* dissociation of adsorbed BHI2 into adsorbed BHI and I on Mo(110): harmonic transition-state theory on optB88-vdW//rev-vdW-DF2 (remark: the same calculation in rev-vdW-DF2 missed its lab check on barriers; no saddle, as the path falls straight to the products; further bonds break past the saddle) lg(k_fwd/s⁻¹) at 200 °C 11.8, lg(k_fwd/s⁻¹) at 300 °C 11.9, lg(k_fwd/s⁻¹) at 400 °C 12.0, log10 of the reverse reaction rate per site in s⁻¹ at unit coverages and 300 °C -15.8, log10 of the reaction probability per gas-surface collision at 300 °C 0.0
* elementary step CH3CH(CH3)OH* → CH3C(CH3)OH* + H* on the Rh(111) surface precovered by 2.5 Me-amd nm⁻², 1.57 nm² cell, Me-amd: N,N'-dimethylacetamidinate: harmonic transition-state theory on rev-vdW-DF2 (remark: this method missed its lab check on clean surfaces' barriers; may be too fast, as any rise to the separated fragments isn't counted) lg(k_fwd/s⁻¹) at 200 °C 2.6, lg(k_fwd/s⁻¹) at 300 °C 4.3, lg(k_fwd/s⁻¹) at 400 °C 5.6
* fragmentation of the adsorbed Al(acac)Cl complex into surface-bound AlCl and acac species on RuAl(110) terminated by a layer of aluminum and ruthenium atoms, acac: acetylacetonate: harmonic transition-state theory on optB88-vdW//rev-vdW-DF2 (remark: the same calculation in rev-vdW-DF2 missed its lab check on barriers; DFT didn't follow the whole path) lg(k_fwd/s⁻¹) at 200 °C 6.2, lg(k_fwd/s⁻¹) at 300 °C 7.6, lg(k_fwd/s⁻¹) at 400 °C 8.6, log10 of the reverse reaction rate per site in s⁻¹ at unit coverages and 300 °C 12.6
* conversion of one adsorbed N2H4 to 2 adsorbed NH2 species on the ruthenium (0001) surface precovered by CH2CHCH2 at an areal density of 2.9 per nm², lateral cell area: 1.02 nm²: harmonic transition-state theory on r2SCAN+rVV10//rev-vdW-DF2 (remark: the same calculation in rev-vdW-DF2 missed its lab check on clean surfaces' barriers) lg(k_fwd/s⁻¹) at 200 °C 9.9, lg(k_fwd/s⁻¹) at 300 °C 10.4, lg(k_fwd/s⁻¹) at 400 °C 10.8, log10 of the reverse reaction rate per site in s⁻¹ at unit coverages and 300 °C -9.1
* the reaction N2H4* → 2 NH2* on Ir(211) precovered with 1.6 (MeCp) per nm², 1.82 nm² cell: harmonic transition-state theory on rev-vdW-DF2 (remark: this method missed its lab check on clean surfaces' barriers) lg(k_fwd/s⁻¹) at 200 °C 11.9, lg(k_fwd/s⁻¹) at 300 °C 12.2, lg(k_fwd/s⁻¹) at 400 °C 12.4, log10 of the reverse reaction rate per site in s⁻¹ at unit coverages and 300 °C -10.2
* CH3OH* → CH3O* + H* step on a η2-CuAl(001) slab with Al/Cu termination, Miller indices referred to axes b < c < a: harmonic transition-state theory on rev-vdW-DF2 (remark: this method missed its lab check on barriers) lg(k_fwd/s⁻¹) at 200 °C 9.9, lg(k_fwd/s⁻¹) at 300 °C 10.3, lg(k_fwd/s⁻¹) at 400 °C 10.7, log10 of the reverse reaction rate per site in s⁻¹ at unit coverages and 300 °C 2.6, log10 of the reaction probability per gas-surface collision at 300 °C 0.0